Computed values

crystal & theory & acceptor ionization energy E$_A$ [eV] \\
\hline
GaSb, doped with 10^20.18 cm⁻³ Zn, grown at 700 °C with anion share 0.6 & HSE (33% exact exchange) with Kumagai-Oba correction & 0.0106 \\